compound	symmetry	functional	result
orthorhombic Y2ScZn2	#71	DFT-r2SCAN	ρλ product along the least favorable axis 31.7 ×10⁻¹⁶ Ω m²; current spin polarization 5 %
tetragonal Li2LaPuF8	#82	DFT-r2SCAN	μ_Pu 4.46 μ_B
tetragonal Ca2Ni4Ga3Si	#115	DFT-r2SCAN	3d-projected electron count per Ni site in the occupied bands 8.9; E_F-referenced center of mass of the occupied Ni 3d partial DOS -2.01 eV; 4s-projected electron count per Ga site in the occupied bands 1.4; E_F-referenced center of mass of the occupied Ga 4s partial DOS -6.70 eV; 4p-projected electron count per Ga site in the occupied bands 2.6; E_F-referenced center of mass of the occupied Ga 4p partial DOS -2.85 eV
rhombohedral ordered Zr0.5Ti0.5N	#166	DFT-r2SCAN	plasma frequency 7.33 eV; rms electron group velocity at E_F 7.59 ×10⁵ m/s; electrical resistivity times electron MFP 7.20 ×10⁻¹⁶ Ω m²; lowest free-carrier plasma energy 7.30 eV; maximum plasma frequency 7.39 eV; ρ_0λ along the best axis 7.09 ×10⁻¹⁶ Ω m²
orthorhombic Sc3Fe2Ge3	#63	DFT-r2SCAN	volume 17.1 Å3/atom
tetragonal VCuZn6	#123	DFT-r2SCAN	magnitude of the Cu quadrupole coupling constant 3.33 MHz; highest zero-field quadrupole resonance frequency of the Cu nuclei 1.68 MHz
tetragonal Mg2RhIn	#123	DFT-r2SCAN	plasma frequency 6.64 eV; rms electron group velocity at E_F 10.0 ×10⁵ m/s; electrical resistivity times electron MFP 11.7 ×10⁻¹⁶ Ω m²; lowest free-carrier plasma energy 6.18 eV; maximum plasma frequency 7.47 eV; ρ_0λ along the best axis 9.23 ×10⁻¹⁶ Ω m²
cubic Cs2AgInAt6	#225	r²SCAN+rVV10	plasma frequency 1.02 eV; rms electron group velocity at E_F 3.02 ×10⁵ m/s; electrical resistivity times electron MFP 170 ×10⁻¹⁶ Ω m²